formula & functional & remark & result \\
\hline
Ta monomer at an A step (square microfacet) on Re(0001) & RPBE & the same calculation in r2SCAN+rVV10 missed its lab check on barriers & Ed on the upper terrace (hop mechanism) 0.321 eV; activation energy for adatom hopping along the foot of the step 0.593 eV; barrier for adatom descent by rolling over the step edge, from the upper-edge site 1.039 eV; Ehrlich–Schwoebel barrier for hopping (step-descent saddle energy minus terrace saddle energy) 0.905 eV; step-descent barrier by exchange, from the upper step edge 0.640 eV; ESB for descent by exchange (descent transition state relative to terrace transition state) 0.506 eV \\
single gold adatom at the B-type step edge, with its triangular microfacet, on platinum (111) & r²SCAN+rVV10 & this method missed its lab check on barriers; the slab's magnetism may be an artefact & Ed on the upper terrace (hop mechanism) 0.158 eV; activation energy for adatom hopping along the foot of the step 0.451 eV; barrier for adatom descent by rolling over the step edge, from the upper-edge site 0.353 eV; Ehrlich–Schwoebel barrier for hopping (step-descent saddle energy minus terrace saddle energy) 0.034 eV \\
Sb monomer at an A step (square microfacet) on Zn(0001) & PBEsol & the same calculation in r2SCAN+rVV10 missed its lab check on barriers & Ed on the upper terrace (hop mechanism) 0.128 eV; activation energy for adatom hopping along the foot of the step 0.508 eV; barrier for adatom descent by rolling over the step edge, from the upper-edge site 0.066 eV; Ehrlich–Schwoebel barrier for hopping (step-descent saddle energy minus terrace saddle energy) -0.062 eV; step-descent barrier by exchange, from the upper step edge 0.066 eV; ESB for descent by exchange (descent transition state relative to terrace transition state) -0.062 eV \\
Ag monomer at an A step (square microfacet) on Au(111) & RPBE & the same calculation in r2SCAN+rVV10 missed its lab check on barriers & Ed on the upper terrace (hop mechanism) 0.088 eV; activation energy for adatom hopping along the foot of the step 0.312 eV; barrier for adatom descent by rolling over the step edge, from the upper-edge site 0.232 eV; Ehrlich–Schwoebel barrier for hopping (step-descent saddle energy minus terrace saddle energy) 0.073 eV; step-descent barrier by exchange, from the upper step edge 0.259 eV; ESB for descent by exchange (descent transition state relative to terrace transition state) 0.100 eV \\
Hf monomer at a close-packed step on V(110) & RPBE & the same calculation in r2SCAN+rVV10 missed its lab check on barriers & Ed on the upper terrace (hop mechanism) 0.125 eV; activation energy for adatom hopping along the foot of the step 0.246 eV; Ehrlich–Schwoebel barrier for hopping (step-descent saddle energy minus terrace saddle energy) 1.441 eV; ESB for descent by exchange (descent transition state relative to terrace transition state) 0.353 eV \\
Cr monomer at an A step (square microfacet) on Cu(111) & r²SCAN+rVV10 & this method missed its lab check on barriers & Ed on the upper terrace (hop mechanism) 0.039 eV; activation energy for adatom hopping along the foot of the step 0.195 eV; barrier for adatom descent by rolling over the step edge, from the upper-edge site 0.592 eV; Ehrlich–Schwoebel barrier for hopping (step-descent saddle energy minus terrace saddle energy) 0.598 eV; step-descent barrier by exchange, from the upper step edge 0.541 eV; ESB for descent by exchange (descent transition state relative to terrace transition state) 0.547 eV \\
single copper adatom at the B-type step edge, with its triangular microfacet, on zirconium (0001) & RPBE & the same calculation in r2SCAN+rVV10 missed its lab check on barriers; the program warned about an electronic state; the slab's magnetism may be an artefact & Ed on the upper terrace (hop mechanism) 0.057 eV; activation energy for adatom hopping along the foot of the step 0.234 eV; barrier for adatom descent by rolling over the step edge, from the upper-edge site 0.649 eV; Ehrlich–Schwoebel barrier for hopping (step-descent saddle energy minus terrace saddle energy) 0.608 eV; step-descent barrier by exchange, from the upper step edge 0.377 eV; ESB for descent by exchange (descent transition state relative to terrace transition state) 0.336 eV \\
Nb monomer at a close-packed step on Ta(110) & RPBE & the same calculation in r2SCAN+rVV10 missed its lab check on barriers & Ed on the upper terrace (hop mechanism) 0.411 eV; activation energy for adatom hopping along the foot of the step 0.463 eV; barrier for adatom descent by rolling over the step edge, from the upper-edge site 1.791 eV; Ehrlich–Schwoebel barrier for hopping (step-descent saddle energy minus terrace saddle energy) 1.265 eV; step-descent barrier by exchange, from the upper step edge 0.375 eV; ESB for descent by exchange (descent transition state relative to terrace transition state) -0.151 eV \\
Al monomer at a close-packed step on Nb(110) & RPBE & the same calculation in r2SCAN+rVV10 missed its lab check on barriers; the slab's magnetism may be an artefact & Ed on the upper terrace (hop mechanism) 0.235 eV; activation energy for adatom hopping along the foot of the step 0.383 eV; barrier for adatom descent by rolling over the step edge, from the upper-edge site 0.861 eV; Ehrlich–Schwoebel barrier for hopping (step-descent saddle energy minus terrace saddle energy) 0.548 eV; step-descent barrier by exchange, from the upper step edge 0.385 eV; ESB for descent by exchange (descent transition state relative to terrace transition state) 0.073 eV \\
a single Ir adatom at an A step (with a square microfacet) of Ag(111) & r²SCAN+rVV10 & this method missed its lab check on barriers; the adatom is metastable, as it's lower once it enters or rearranges the surface & Ed on the upper terrace (hop mechanism) 0.089 eV; activation energy for adatom hopping along the foot of the step 0.610 eV; barrier for adatom descent by rolling over the step edge, from the upper-edge site 0.803 eV; Ehrlich–Schwoebel barrier for hopping (step-descent saddle energy minus terrace saddle energy) 0.623 eV; step-descent barrier by exchange, from the upper step edge 0.035 eV; ESB for descent by exchange (descent transition state relative to terrace transition state) -0.145 eV \\
single zinc adatom at the B-type step edge, with its triangular microfacet, on rhodium (111) & PBEsol & the same calculation in r2SCAN+rVV10 missed its lab check on barriers & Ed on the upper terrace (hop mechanism) 0.113 eV; activation energy for adatom hopping along the foot of the step 0.365 eV; barrier for adatom descent by rolling over the step edge, from the upper-edge site 0.422 eV; Ehrlich–Schwoebel barrier for hopping (step-descent saddle energy minus terrace saddle energy) 0.325 eV; step-descent barrier by exchange, from the upper step edge 0.679 eV; ESB for descent by exchange (descent transition state relative to terrace transition state) 0.583 eV \\
single antimony adatom at the B-type step edge, with its triangular microfacet, on hafnium (0001) & PBEsol & the same calculation in r2SCAN+rVV10 missed its lab check on barriers & Ed on the upper terrace (hop mechanism) 0.097 eV; activation energy for adatom hopping along the foot of the step 0.401 eV; barrier for adatom descent by rolling over the step edge, from the upper-edge site 0.698 eV; Ehrlich–Schwoebel barrier for hopping (step-descent saddle energy minus terrace saddle energy) 0.679 eV; step-descent barrier by exchange, from the upper step edge 0.089 eV; ESB for descent by exchange (descent transition state relative to terrace transition state) 0.070 eV \\
a single Nb adatom at an A step (with a square microfacet) of Ru(0001) & PBEsol & the same calculation in r2SCAN+rVV10 missed its lab check on barriers & Ed on the upper terrace (hop mechanism) 0.474 eV; activation energy for adatom hopping along the foot of the step 0.907 eV; barrier for adatom descent by rolling over the step edge, from the upper-edge site 0.946 eV; Ehrlich–Schwoebel barrier for hopping (step-descent saddle energy minus terrace saddle energy) 0.846 eV; step-descent barrier by exchange, from the upper step edge 0.335 eV; ESB for descent by exchange (descent transition state relative to terrace transition state) 0.236 eV \\
Cr monomer at a close-packed step on Ir(100) & PBEsol & the same calculation in r2SCAN+rVV10 missed its lab check on barriers & Ed on the upper terrace (hop mechanism) 0.889 eV; activation energy for adatom hopping along the foot of the step 0.781 eV; step-descent barrier by exchange, from the upper step edge 1.264 eV; ESB for descent by exchange (descent transition state relative to terrace transition state) 0.490 eV \\
Ag monomer at an A step (square microfacet) on Pd(111) & RPBE & the same calculation in r2SCAN+rVV10 missed its lab check on barriers; the slab's magnetism may be an artefact & Ed on the upper terrace (hop mechanism) 0.071 eV; activation energy for adatom hopping along the foot of the step 0.243 eV; barrier for adatom descent by rolling over the step edge, from the upper-edge site 0.326 eV; Ehrlich–Schwoebel barrier for hopping (step-descent saddle energy minus terrace saddle energy) 0.268 eV; step-descent barrier by exchange, from the upper step edge 0.607 eV; ESB for descent by exchange (descent transition state relative to terrace transition state) 0.549 eV \\
Ta monomer at an A step (square microfacet) on Al(111) & RPBE & the same calculation in r2SCAN+rVV10 missed its lab check on barriers; the adatom is metastable, as it's lower once it enters or rearranges the surface; it may sink or react before it hops & Ed on the upper terrace (hop mechanism) 0.135 eV; activation energy for adatom hopping along the foot of the step 0.439 eV; step-descent barrier by exchange, from the upper step edge 0.046 eV; ESB for descent by exchange (descent transition state relative to terrace transition state) -0.374 eV \\